DFT results

* Ag3NiPd3O8 (space group C2/m): r2SCAN+U D(EF) 0.24 per eV per atom
* Ca2MgNi2 (space group Immm): DFT (r2SCAN) D(EF) 0.48 per eV per atom
* MgAg3Sn2 (space group Cmcm): DFT (r2SCAN) D(EF) 0.32 per eV per atom
* ZnIn14Ga (space group Cmmm): DFT (r2SCAN) D(EF) 0.44 per eV per atom
* Ta2Nb2Tc (space group I4/mmm): DFT (r2SCAN) D(EF) 0.72 per eV per atom
* Rb3CoAg2H9 (space group R-3m): DFT (r2SCAN) D(EF) 0.19 per eV per atom
* AuMo6Te6 (space group C2): r2SCAN+rVV10 D(EF) 0.35 per eV per atom
* Ca2Zn3Al5 (space group Ibam): DFT (r2SCAN) D(EF) 0.30 per eV per atom